Simulation summary

## AlSb (space group F-43m), Si on Al's site, charge +1, no free-carrier scattering
r²SCAN + T-matrix and Boltzmann transport results
remark: this method missed its lab check on dopants that give free carriers; the defect's scattering is probably a little low
lattice thermal conductivity at 300 K for a defect concentration of 1 × 10¹⁷ cm⁻³: 62.8 W/(m K)
κ<sub>L</sub> at 300 K with 1 × 10¹⁸ defects/cm³: 62.6 W/(m K)
lattice heat conductivity for 1 × 10¹⁹ defects per cubic centimeter at 300 K: 60.5 W/(m K)
κ<sub>latt</sub>(300 K) at a defect concentration of 1×10²⁰ cm⁻³: 48.1 W/(m K)
κ<sub>L</sub> at 300 K with 1 × 10²¹ defects/cm³: 26.1 W/(m K)

## zincblende BP, Al interstitial defect (Al<sub>i</sub>), q = +3, defect density 1×10²⁰ cm⁻³, without phonon-carrier scattering
PBEsol (partly with r²SCAN force constants) + T-matrix and Boltzmann transport results
remark: the same calculation in r2SCAN missed its lab check on dopants that give free carriers; from a small supercell, whose images affect the defect strongly
κ<sub>lat</sub> at 300 K with defect-induced IFC changes alone (defect mass set to zero): 311 W/(m K)

## 3C-GaP, P-site Si (SiP), charge state -1, free-carrier scattering neglected
r²SCAN + T-matrix and Boltzmann transport results
remark: this method missed its lab check on dopants that give free carriers; the defect's scattering is probably a little low
lattice thermal conductivity at 300 K for a defect concentration of 1 × 10¹⁷ cm⁻³: 104 W/(m K)
κ<sub>L</sub> at 300 K with 1 × 10¹⁸ defects/cm³: 104 W/(m K)
lattice heat conductivity for 1 × 10¹⁹ defects per cubic centimeter at 300 K: 102 W/(m K)
κ<sub>latt</sub>(300 K) at a defect concentration of 1×10²⁰ cm⁻³: 90.1 W/(m K)
κ<sub>L</sub> at 300 K with 1 × 10²¹ defects/cm³: 54.7 W/(m K)

## MgO (space group Fm-3m), O-site As (AsO), q = -1, defect density 1×10²⁰ cm⁻³, without phonon-carrier scattering
HSE06 (partly with r²SCAN force constants) + T-matrix and Boltzmann transport results
remark: the same calculation in r2SCAN missed its lab check on dopants that give free carriers; the defect's scattering is probably a little low
phonon thermal conductivity k<sub>ph</sub> at 300 K for a Casimir length of 20 nm: 14.3 W/(m K)
phonon thermal conductivity k<sub>ph</sub> at 300 K for a Casimir length of 100 nm: 21.0 W/(m K)
phonon thermal conductivity k<sub>ph</sub> at 300 K for a Casimir length of 1000 nm: 28.2 W/(m K)

## bixbyite In2O3 (space group Ia-3), Zn on In's site, C2-symmetric In site, charge -1, no free-carrier scattering, 1e20 defects/cm³
r²SCAN + T-matrix and Boltzmann transport results
remark: this method missed its lab check on dopants that give free carriers; the defect's scattering is probably a little low
phonon thermal conductivity k<sub>ph</sub> at 300 K for a Casimir length of 20 nm: 3.68 W/(m K)
phonon thermal conductivity k<sub>ph</sub> at 300 K for a Casimir length of 100 nm: 6.14 W/(m K)
phonon thermal conductivity k<sub>ph</sub> at 300 K for a Casimir length of 1000 nm: 10.3 W/(m K)

## beta-Ga2O3 (space group C2/m), H on O's site, threefold (two tetrahedral Ga neighbors) O site, charge +1, no free-carrier scattering, 1e20 defects/cm³, averaged over directions
r²SCAN + T-matrix and Boltzmann transport results
remark: this method missed its lab check on dopants that give free carriers; the defect's scattering is probably a little low
κ<sub>lat</sub> at 300 K with the defect modeled as a pure force-constant perturbation: 16.8 W/(m K)

## 4H-SiC (space group P6<sub>3</sub>mc), Si-site Ca (CaSi), orientation-averaged, quasicubic silicon position in the 4H lattice, net charge +1, 3 unpaired e⁻, free-carrier scattering not included
HSE06 (partly with r²SCAN force constants) + T-matrix and Boltzmann transport results
remark: the same calculation in r2SCAN missed its lab check on dopants that give free carriers; the defect's scattering is probably a little low; leaves out scattering by the defect's spin or reorientation; from a small supercell, whose images affect the defect strongly
lattice thermal conductivity at 300 K for a defect concentration of 1 × 10¹⁷ cm⁻³: 466 W/(m K)
κ<sub>L</sub> at 300 K with 1 × 10¹⁸ defects/cm³: 430 W/(m K)
lattice heat conductivity for 1 × 10¹⁹ defects per cubic centimeter at 300 K: 326 W/(m K)
κ<sub>latt</sub>(300 K) at a defect concentration of 1×10²⁰ cm⁻³: 161 W/(m K)

## zincblende InP (space group F-43m), In-site Li (LiIn), q = -2, defect density 1×10²⁰ cm⁻³, without phonon-carrier scattering
HSE06 (partly with r²SCAN force constants) + T-matrix and Boltzmann transport results
remark: the same calculation in r2SCAN missed its lab check on dopants that give free carriers; the defect's scattering is probably a little low; the change in the bonds probably reaches beyond the atoms calculated
κ<sub>lat</sub> at 300 K with the defect modeled as a pure force-constant perturbation: 26.7 W/(m K)

## diamond cubic Si, substitutional S atom (SSi), q = +2, defect density 1×10²⁰ cm⁻³, without phonon-carrier scattering
HSE06 (partly with r²SCAN force constants) + T-matrix and Boltzmann transport results
remark: the same calculation in r2SCAN missed its lab check on dopants that give free carriers; from a small supercell, whose images affect the defect strongly
phonon thermal conductivity k<sub>ph</sub> at 300 K for a Casimir length of 20 nm: 15.4 W/(m K)
phonon thermal conductivity k<sub>ph</sub> at 300 K for a Casimir length of 100 nm: 34.4 W/(m K)
phonon thermal conductivity k<sub>ph</sub> at 300 K for a Casimir length of 1000 nm: 66.7 W/(m K)

## diamond (C), substitutional H atom (HC), defect charge +1, H in a relaxed off-site position, scattering by free carriers excluded, 1e20 defects per cm³
PBEsol (partly with r²SCAN force constants) + T-matrix and Boltzmann transport results
remark: the same calculation in r2SCAN missed its lab check on dopants that give free carriers; from a small supercell, whose images affect the defect strongly
phonon thermal conductivity k<sub>ph</sub> at 300 K for a Casimir length of 20 nm: 61.6 W/(m K)
phonon thermal conductivity k<sub>ph</sub> at 300 K for a Casimir length of 100 nm: 158 W/(m K)
phonon thermal conductivity k<sub>ph</sub> at 300 K for a Casimir length of 1000 nm: 326 W/(m K)

## rutile GeO<sub>2</sub> (space group P4<sub>2</sub>/mnm), Ge-site Si (SiGe), direction-averaged, at a neutral defect density of 1e20 cm^-3
r²SCAN + T-matrix and Boltzmann transport results
remark: this method missed its lab check
phonon thermal conductivity k<sub>ph</sub> at 300 K for a Casimir length of 20 nm: 14.3 W/(m K)
phonon thermal conductivity k<sub>ph</sub> at 300 K for a Casimir length of 100 nm: 26.0 W/(m K)
phonon thermal conductivity k<sub>ph</sub> at 300 K for a Casimir length of 1000 nm: 40.2 W/(m K)

## wurtzite GaN, N-site Si (SiN), charge state -1, free-carrier scattering neglected, defect concentration 1 × 10²⁰ cm⁻³, directionally averaged
r²SCAN + T-matrix and Boltzmann transport results
remark: this method missed its lab check on dopants that give free carriers; the defect's scattering is probably a little low; the change in the bonds probably reaches beyond the atoms calculated
phonon thermal conductivity k<sub>ph</sub> at 300 K for a Casimir length of 20 nm: 16.0 W/(m K)
phonon thermal conductivity k<sub>ph</sub> at 300 K for a Casimir length of 100 nm: 35.7 W/(m K)
phonon thermal conductivity k<sub>ph</sub> at 300 K for a Casimir length of 1000 nm: 72.0 W/(m K)

## ZnInGaO4 (space group R3m), La on Zn's site, ordered model, charge +1, no free-carrier scattering, 1e20 defects/cm³, averaged over directions
PBEsol (partly with r²SCAN force constants) + T-matrix and Boltzmann transport results
remark: the same calculation in r2SCAN missed its lab check on dopants that give free carriers; the defect's scattering is probably a little low; the real, disordered material conducts heat much less well
κ<sub>lat</sub> at 300 K with the defect modeled as a pure force-constant perturbation: 15.5 W/(m K)

## wurtzite AlN (space group P63mc), interstitial Si, charge +4, no free-carrier scattering, 1e20 defects/cm³, averaged over directions
HSE06 (partly with r²SCAN force constants) + T-matrix and Boltzmann transport results
remark: the same calculation in r2SCAN missed its lab check on dopants that give free carriers; the defect's scattering is probably a little low; rough, as an atom is too loosely held to be harmonic
κ<sub>lat</sub> at 300 K with defect-induced IFC changes alone (defect mass set to zero): 106 W/(m K)

## zinc-blende GaAs (space group F-43m), H on As's site, charge -2, H relaxed off the site, like an interstitial beside a vacancy, no free-carrier scattering
PBEsol (partly with r²SCAN force constants) + T-matrix and Boltzmann transport results
remark: the same calculation in r2SCAN missed its lab check on dopants that give free carriers; the defect's scattering is probably a little low; may not be converged in the phonon mesh; rough, as it's largely extrapolated to long waves; from a small supercell, whose images affect the defect strongly; rough, as an atom is too loosely held to be harmonic; rough, as it relaxed to another structure than r2SCAN's; that move may be an artifact of one k-point; rough, as its distortion may be an artifact of one k-point
κ<sub>L</sub> at 300 K with 1 × 10²¹ defects/cm³: 2.44 W/(m K)

## zincblende BAs, F interstitial defect (F<sub>i</sub>), q = +1, defect density 1×10²⁰ cm⁻³, without phonon-carrier scattering
r²SCAN + T-matrix and Boltzmann transport results
remark: this method missed its lab check on dopants that give free carriers; rough, as an atom is too loosely held to be harmonic; its structure depends on the supercell's size
phonon thermal conductivity k<sub>ph</sub> at 300 K for a Casimir length of 20 nm: 19.3 W/(m K)
phonon thermal conductivity k<sub>ph</sub> at 300 K for a Casimir length of 100 nm: 53.3 W/(m K)
phonon thermal conductivity k<sub>ph</sub> at 300 K for a Casimir length of 1000 nm: 110 W/(m K)

## wurtzite ZnO (space group P63mc), averaged over directions
HSE06 (partly with r²SCAN force constants) + Boltzmann transport (3- and 4-phonon scattering) results
remark: not checked against measurements
κ<sub>L</sub> (300 K, isotopically pure): 59.8 W/(m K)

## cubic BN, B-site Mo (MoB), net charge: +1, unpaired electrons: 2, free-carrier scattering omitted
r²SCAN + T-matrix and Boltzmann transport results
remark: this method missed its lab check on dopants that give free carriers; the defect's scattering is probably a little low; leaves out scattering by the defect's spin or reorientation
lattice thermal conductivity at 300 K for a defect concentration of 1 × 10¹⁷ cm⁻³: 809 W/(m K)
κ<sub>L</sub> at 300 K with 1 × 10¹⁸ defects/cm³: 778 W/(m K)
lattice heat conductivity for 1 × 10¹⁹ defects per cubic centimeter at 300 K: 646 W/(m K)
κ<sub>latt</sub>(300 K) at a defect concentration of 1×10²⁰ cm⁻³: 312 W/(m K)
κ<sub>L</sub> at 300 K with 1 × 10²¹ defects/cm³: 79.2 W/(m K)

## wurtzite BeO, Be-site B (BBe), charge state +1, free-carrier scattering neglected, defect concentration 1 × 10²⁰ cm⁻³, directionally averaged
PBEsol (partly with r²SCAN force constants) + T-matrix and Boltzmann transport results
remark: the same calculation in r2SCAN missed its lab check on dopants that give free carriers; the defect's scattering is probably a little low
phonon thermal conductivity k<sub>ph</sub> at 300 K for a Casimir length of 20 nm: 49.3 W/(m K)
phonon thermal conductivity k<sub>ph</sub> at 300 K for a Casimir length of 100 nm: 122 W/(m K)
phonon thermal conductivity k<sub>ph</sub> at 300 K for a Casimir length of 1000 nm: 217 W/(m K)

## alpha-Al2O3 (space group R-3c), Mg on Al's site, charge -1, no free-carrier scattering, averaged over directions
r²SCAN + T-matrix and Boltzmann transport results
remark: this method missed its lab check on dopants that give free carriers; the defect's scattering is probably a little low
lattice thermal conductivity at 300 K for a defect concentration of 1 × 10¹⁷ cm⁻³: 39.5 W/(m K)
κ<sub>L</sub> at 300 K with 1 × 10¹⁸ defects/cm³: 39.5 W/(m K)
lattice heat conductivity for 1 × 10¹⁹ defects per cubic centimeter at 300 K: 39.4 W/(m K)
κ<sub>latt</sub>(300 K) at a defect concentration of 1×10²⁰ cm⁻³: 38.0 W/(m K)
κ<sub>L</sub> at 300 K with 1 × 10²¹ defects/cm³: 31.2 W/(m K)

## zinc-blende AlAs (space group F-43m), N on As's site, neutral, 1e20 defects/cm³
HSE06 (partly with r²SCAN force constants) + T-matrix and Boltzmann transport results
remark: the same calculation in r2SCAN missed its lab check
κ<sub>lat</sub> at 300 K with the defects modeled as pure mass disorder: 59.3 W/(m K)
κ<sub>lat</sub> at 300 K with the defect modeled as a pure force-constant perturbation: 56.8 W/(m K)

## zinc-blende InAs (space group F-43m), Zr on In's site, charge +1, no free-carrier scattering, 1e20 defects/cm³
PBEsol (partly with r²SCAN force constants) + T-matrix and Boltzmann transport results
remark: the same calculation in r2SCAN missed its lab check on dopants that give free carriers; the defect's scattering is probably a little low; the host's gap nearly or wholly closes in this functional
phonon thermal conductivity k<sub>ph</sub> at 300 K for a Casimir length of 20 nm: 2.54 W/(m K)
phonon thermal conductivity k<sub>ph</sub> at 300 K for a Casimir length of 100 nm: 4.71 W/(m K)
phonon thermal conductivity k<sub>ph</sub> at 300 K for a Casimir length of 1000 nm: 8.12 W/(m K)

## rutile SnO<sub>2</sub>, Sn-site Ta (TaSn), direction-averaged, defect charge +1, carrier-phonon scattering not included
HSE06 (partly with r²SCAN force constants) + T-matrix and Boltzmann transport results
remark: the same calculation in r2SCAN missed its lab check on dopants that give free carriers; the defect's scattering is probably a little low
lattice thermal conductivity at 300 K for a defect concentration of 1 × 10¹⁷ cm⁻³: 47.7 W/(m K)
κ<sub>L</sub> at 300 K with 1 × 10¹⁸ defects/cm³: 47.5 W/(m K)
lattice heat conductivity for 1 × 10¹⁹ defects per cubic centimeter at 300 K: 46.1 W/(m K)
κ<sub>latt</sub>(300 K) at a defect concentration of 1×10²⁰ cm⁻³: 37.8 W/(m K)
κ<sub>L</sub> at 300 K with 1 × 10²¹ defects/cm³: 20.7 W/(m K)

## monoclinic HfO2 (space group P21/c), Y on Hf's site, charge -1, no free-carrier scattering, 1e20 defects/cm³, averaged over directions
HSE06 (partly with r²SCAN force constants) + T-matrix and Boltzmann transport results
remark: the same calculation in r2SCAN missed its lab check on dopants that give free carriers; the defect's scattering is probably a little low; the host's anharmonic force constants fit less well than usual
phonon thermal conductivity k<sub>ph</sub> at 300 K for a Casimir length of 20 nm: 5.08 W/(m K)
phonon thermal conductivity k<sub>ph</sub> at 300 K for a Casimir length of 100 nm: 7.88 W/(m K)
phonon thermal conductivity k<sub>ph</sub> at 300 K for a Casimir length of 1000 nm: 10.9 W/(m K)

## β-Si<sub>3</sub>N<sub>4</sub>, N-site S (SN), site: N 2c (3-fold axis), charge state: +1, 1E20 defects/cc, w/o free-carrier scattering, directional avg.
r²SCAN + T-matrix and Boltzmann transport results
remark: this method missed its lab check on dopants that give free carriers; the defect's scattering is probably a little low; this method makes the pure crystal's conductivity far too high
phonon thermal conductivity k<sub>ph</sub> at 300 K for a Casimir length of 20 nm: 19.7 W/(m K)
phonon thermal conductivity k<sub>ph</sub> at 300 K for a Casimir length of 100 nm: 41.7 W/(m K)
phonon thermal conductivity k<sub>ph</sub> at 300 K for a Casimir length of 1000 nm: 80.0 W/(m K)